Computed values

Ti3TaC3 (space group Cmcm) by DFT (PBEsol) -> bulk modulus 239 GPa